[r2SCAN+U and HSE06] Zr₁₅VO₃₂ [P1, triclinic]: static k value = 19.9
[r2SCAN+U and HSE06] Ba₂FeSbO₆ [Fm3̄m, cubic]: static k value = 23.2
[r2SCAN and r2SCAN+rVV10] C₈H₁₆Ba₂O₁₄ [P1̄, triclinic]: static k value = 5.1
[r2SCAN+U and HSE06] CoMnP₂O₇ [P1, triclinic]: static k value = 9.3
[r2SCAN and r2SCAN+rVV10] In₂S₃ [P6₁, hexagonal]: static k value = 10.1; vs measured: In2S3 (β, I41/amd): static permittivity 13.5 (300 K, n-type)
[DFT (r2SCAN)] MgAlO(PO₄) [P2₁/c, monoclinic]: static k value = 5.2
[r2SCAN+U and HSE06] SrMg₂VF₈ [Cmmm, orthorhombic]: static k value = 7.1
[DFT (r2SCAN)] BeZnSn₂As₄ [I4̄2m, tetragonal]: static k value = 14.6
[r2SCAN+U] NiP2O7 [P21]: static k value = 10.4
[DFT (r2SCAN)] Mg₂ScSbO₆ [R3, rhombohedral]: static k value = 12.2
[DFT (r2SCAN)] KLaP₂S₆ [P2₁/c, monoclinic]: static k value = 8.9
[r2SCAN+U and HSE06] Cs₂TlVF₆ [R3̄m, rhombohedral]: static k value = 11.1